Calculated properties

B3LYP-D4/C-PCM with no outer waters run on [In(C7H5O2)(H2O)5]2+ in water, octahedral, singlet, ligand bound by 1 carboxyl O; ligand, in any protonation state: benzoate finished: bond length from In to the ligand's carboxyl O = 2.117 Å, shortest bond length from In to water = 2.194 Å, longest bond length from In to water = 2.221 Å